Simulation summary

compound, space group, system, functional, remark, result
(110) orthorhombic zirconium aluminum nitride Zr3AlN surface, "Cmcm, no. 63", slab thickness = 12.8 Å, DFT-HSE06, -, D(E) averaged from about 0.2 eV below to about 0.2 eV above EF 0.562 states/eV per atom
geikielite (MgTiO3), -, "Br atom occupying an O lattice site (Br_O), substituted fraction x = 1/24", DFT-PBEsol, -, cell spin magnetic moment 1 μ_B; highest spin magnetic moment among all atomic sites 0.300 μ_B
intermetallic Ru2Co2NiAl5, -, "(11-20) surface slab, thickness ≈ 8 Å, indices referred to the ordered cell", DFT-r2SCAN, -, work function φ 4.83 eV
(11-20) trigonal intermetallic PtNi2Cu3 surface, "P3m1, no. 156", slab thickness = 6.5 Å, HISS, -, computed E_gap 0.00 eV
(100) orthorhombic antiperovskite Sr3SiO surface, -, slab thickness = 3.5 Å, DFT-PBEsol, -, surface formation energy 0.72 J m-2
(110) tetragonal scandium bismuth telluride Sc3BiTe2 surface, "I4/mmm, no. 139", slab thickness = 8.8 Å, TM, -, D(E) averaged from about 0.2 eV below to about 0.2 eV above EF 0.525 states/eV per atom
BaCaCuBiO5, P4mm, "neutral Ca vacancy, 36-atom cell, from the pure elements", optB88-vdW, doubtful: it includes the strain energy of another functional's geometry, defect formation enthalpy ΔHf 8.33 eV
monoclinic Pt4S3Se4Te, "Cm, no. 8", "neutral Se-on-S antisite (Se_S) (site 1 of 3), vs. pure elements, 24 atoms/cell", r2SCAN+rVV10, -, defect formation enthalpy ΔHf 0.03 eV